First-principles data

Calculations on the (11-20) surface of rhombohedral B2NP [R3m] (4.4 Å thick film) with PBE yield a theoretical energy band gap of 0.00 eV.